Calculated properties

With DFT (r2SCAN), we obtain for Cd3Sb2O8 (I41/a) a formation energy from the elements of -1.46 eV atom⁻¹.
Calculations on A15 Nb3Ga (Pm-3n) with DFT (PBEsol) yield a formation energy from the elements of -0.21 eV atom⁻¹.
With DFT (r2SCAN), we obtain for Sc7Ti4N12 (P-1) a formation energy from the elements of -1.98 eV atom⁻¹.
With DFT (r2SCAN), we obtain for Ti3VRu (R3m) a formation energy from the elements of -0.35 eV atom⁻¹.
With hybrid DFT (HSE06), we obtain for CsSn3BiSb2 (Pnma) a formation energy from the elements of -0.19 eV atom⁻¹.
Calculations on Cs2ZnPb (P63/mmc) with hybrid DFT (HSE06) yield a formation energy from the elements of -0.07 eV atom⁻¹.
With hybrid DFT (HSE06), we obtain for MgGeN2 (I-42d) a formation energy from the elements of -0.60 eV atom⁻¹.
Measurements on VSi2 (P6222) find a formation enthalpy of -30 kcal/mol (298 K). Calculations on VSi2 (Ccce) with DFT (r2SCAN) yield a formation energy from the elements of -0.45 eV atom⁻¹.
With DFT (r2SCAN), we obtain for V3W (Fm-3m) a formation energy from the elements of -0.05 eV atom⁻¹.
With DFT (r2SCAN), we obtain for Ba2ZrWO6 (Fm-3m) a formation energy from the elements of -3.08 eV atom⁻¹.
With DFT (r2SCAN), we obtain for Hf4Ru7As6 (Amm2) a formation energy from the elements of -0.65 eV atom⁻¹.
With r2SCANh, we obtain for CdGa18P18S (P1) a formation energy from the elements of -0.53 eV atom⁻¹.
With r2SCAN+U, we obtain for Ca2AgNi2V3O12 (I41/acd) a formation energy from the elements of -2.32 eV atom⁻¹.
Calculations on Ti2Zn3Al3 (Pmmm) with DFT (r2SCAN) yield a formation energy from the elements of -0.40 eV atom⁻¹.
Calculations on GaHf2NbO8 (I-42m) with DFT (PBEsol) yield a formation energy from the elements of -2.92 eV atom⁻¹.
Calculations on Zn3ZrSb8O17 (P1) with r2SCAN+rVV10 yield a formation energy from the elements of -1.69 eV atom⁻¹.
Calculations on BaCuGe (P63/mmc) with DFT (PBEsol) yield a formation energy from the elements of -0.36 eV atom⁻¹.
Calculations on Hf4TaCuSn3 (P-31m) with DFT (r2SCAN) yield a formation energy from the elements of -0.37 eV atom⁻¹.
With r2SCAN+D4, we obtain for tetragonal scheelite BiVO4 a formation energy from the elements of -2.17 eV atom⁻¹.
Calculations on K2Hg3NiO6 (R-3) with r2SCAN+U yield a formation energy from the elements of -0.86 eV atom⁻¹.
With r2SCAN+rVV10, we obtain for NaGaAs4 (Pnma) a formation energy from the elements of -0.33 eV atom⁻¹.
With DFT (r2SCAN), we obtain for Bi2OSe2 (P4/nmm) a formation energy from the elements of -0.71 eV atom⁻¹.
With DFT (r2SCAN), we obtain for SiB2O5 (P212121) a formation energy from the elements of -2.64 eV atom⁻¹.
With hybrid DFT (HSE06), we obtain for TlCa2I5 (Cmcm) a formation energy from the elements of -1.53 eV atom⁻¹.
Calculations on orthorhombic CaGe2O5 with DFT (r2SCAN) yield a formation energy from the elements of -2.29 eV atom⁻¹.
With DFT (PBEsol), we obtain for W3B4 (Cmmm) a formation energy from the elements of -0.23 eV atom⁻¹.
With r2SCAN+rVV10, we obtain for B4O3N2 (P1) a formation energy from the elements of -2.01 eV atom⁻¹.
With DFT (r2SCAN), we obtain for BePO2N (Cm) a formation energy from the elements of -2.04 eV atom⁻¹.
Calculations on Sc2Zr8Ir9AuSb10 (Cm) with r2SCAN+rVV10 yield a formation energy from the elements of -1.06 eV atom⁻¹.
With DFT (r2SCAN), we obtain for Cd3BeTe4 (I-42m) a formation energy from the elements of -0.53 eV atom⁻¹.
Calculations on Ba2BiMgO6 (Fm-3m) with DFT (r2SCAN) yield a formation energy from the elements of -2.18 eV atom⁻¹.
With hybrid DFT (HSE06), we obtain for La2MgGeO6 (R-3) a formation energy from the elements of -2.95 eV atom⁻¹.